{"formula": "zinc-blende GaAs", "sg": "F-43m", "case": "+2.25% shear strain between [110] and [001]", "xc": "optB88-vdW", "lowest q = 0 optical phonon frequency ν_opt (minus sign if imaginary) [cm-1]": 249.7}
{"formula": "1T-rhodium ditelluride", "xc": "MACE-MPA-0 (machine-learned potential)", "lowest q = 0 optical phonon frequency ν_opt (minus sign if imaginary) [cm-1]": 109.3}
{"formula": "Ge3Si", "sg": "C2/m, No. 12", "case": "(100) biaxial strain, ε∥ = +1.6%, ε⊥ = 0", "xc": "Tersoff (force field)", "lowest q = 0 optical phonon frequency ν_opt (minus sign if imaginary) [cm-1]": 161.5}
{"formula": "magnesium tin nitride", "sg": "P3m1, No. 156", "xc": "GGA-PBE", "lowest q = 0 optical phonon frequency ν_opt (minus sign if imaginary) [cm-1]": 128.6}